{"formula": "Ca₃PtNi₈", "sg": "R3̄m, No. 166", "case": "barium incorporated on the calcium sublattice (20-fold site), 1 in 9", "xc": "PBEsol", "remark": "doubtful: it relaxed to a cell whose proportions differ from the given one's by over 8%", "electronic DOS in a window of about ±0.4 eV centered on the Fermi energy [states/eV per atom]": 1.091, "spin polarization P close to the Fermi level [%]": -25.63, "total spin magnetic moment of the cell [Bohr magnetons]": 6.923, "maximum local spin moment [Bohr magnetons]": 0.371}
{"formula": "NbMoSi", "sg": "Pnma", "xc": "r2SCAN", "electronic DOS in a window of about ±0.4 eV centered on the Fermi energy [states/eV per atom]": 0.645}
{"formula": "beta-MoB₂", "sg": "R3̄m, No. 166", "case": "lead incorporated on the molybdenum sublattice, 1 in 8", "xc": "HSE06", "electronic DOS in a window of about ±0.4 eV centered on the Fermi energy [states/eV per atom]": 0.207}
{"formula": "VTaO₄", "sg": "I4₁md, No. 109", "case": "neutral tantalum vacancy, 36-atom cell", "xc": "PBEsol", "electronic DOS in a window of about ±0.4 eV centered on the Fermi energy [states/eV per atom]": 0.305, "spin polarization P close to the Fermi level [%]": 86.99, "total spin magnetic moment of the cell [Bohr magnetons]": 7, "maximum local spin moment [Bohr magnetons]": 1.403}
{"formula": "Mg₂RuCoSb₂", "sg": "C2/c, No. 15", "case": "neutral magnesium antisite on the cobalt site, 24-atom cell", "xc": "r2SCAN", "electronic DOS in a window of about ±0.4 eV centered on the Fermi energy [states/eV per atom]": 0.478, "spin polarization P close to the Fermi level [%]": -0.13, "total spin magnetic moment of the cell [Bohr magnetons]": 2.118, "maximum local spin moment [Bohr magnetons]": 1.003}
{"formula": "ZrTiN2", "sg": "P4mm", "case": "S substituting for N (site 3 of 6), 1 in 24", "xc": "HSE06", "electronic DOS in a window of about ±0.4 eV centered on the Fermi energy [states/eV per atom]": 0.329}
{"formula": "Ta₃ReSe₈", "sg": "Imm2, No. 44", "case": "neutral rhenium antisite on the tantalum site (site 2 of 2), 24-atom cell", "xc": "LDA", "remark": "doubtful: the average over energy may be far from the value at the Fermi level itself, and can even change the other way", "electronic DOS in a window of about ±0.4 eV centered on the Fermi energy [states/eV per atom]": 0.197}
{"formula": "Ni₇Ge", "sg": "P6̄m2, No. 187", "xc": "PBEsol+SOC", "electronic DOS in a window of about ±0.4 eV centered on the Fermi energy [states/eV per atom]": 1.431, "maximum local spin moment [Bohr magnetons]": 0.532, "magnitude of the largest atomic orbital magnetic moment [Bohr magnetons]": 0.057}
{"formula": "Hf₃Zn₃N", "sg": "Fd3̄m, No. 227", "case": "aluminum incorporated on the zinc sublattice (12-fold site), 1 in 12", "xc": "vdW-DF-cx", "electronic DOS in a window of about ±0.4 eV centered on the Fermi energy [states/eV per atom]": 0.575}
{"formula": "TaPt₉Ga₂", "sg": "P4/mmm, No. 123", "case": "neutral interstitial nitrogen, 24-atom cell", "xc": "r²SCAN+SOC", "electronic DOS in a window of about ±0.4 eV centered on the Fermi energy [states/eV per atom]": 0.417}
{"formula": "CoPd", "sg": "P3m1", "case": "Zn substituting for Co (site 1 of 6), 16.7% Zn", "xc": "PBEsol", "electronic DOS in a window of about ±0.4 eV centered on the Fermi energy [states/eV per atom]": 1.044, "spin polarization P close to the Fermi level [%]": -44.90, "total spin magnetic moment of the cell [Bohr magnetons]": 10, "maximum local spin moment [Bohr magnetons]": 1.873}
{"formula": "Mg3Pb4S7", "sg": "R-3m", "case": "neutral S vacancy (site 4 of 4), 42-atom cell", "xc": "PBEsol", "electronic DOS in a window of about ±0.4 eV centered on the Fermi energy [states/eV per atom]": 0.126}
{"formula": "Pd₆Cu₂Ge", "sg": "P6̄2m, No. 189", "case": "neutral palladium vacancy (12-fold site), 27-atom cell", "xc": "HSE06", "electronic DOS in a window of about ±0.4 eV centered on the Fermi energy [states/eV per atom]": 0.323}
{"formula": "ScRh₃Si₇", "sg": "R3̄c, No. 167", "case": "germanium incorporated on the silicon sublattice (8-fold site), 1 in 28", "xc": "HSE06", "electronic DOS in a window of about ±0.4 eV centered on the Fermi energy [states/eV per atom]": 0.134}
{"formula": "CsAgF₃", "sg": "I4/mcm, No. 140", "xc": "LAK", "electronic DOS in a window of about ±0.4 eV centered on the Fermi energy [states/eV per atom]": 0.257}
{"formula": "Y₃GeTe₂", "sg": "C2/m, No. 12", "case": "scandium incorporated on the yttrium sublattice (site 2 of 2), 1 in 18", "xc": "PBEsol", "electronic DOS in a window of about ±0.4 eV centered on the Fermi energy [states/eV per atom]": 0.326}